DFT results

PbPuV2O8 [C2/m] by DFT-r2SCAN -> site moments (Pu) 3.50 μB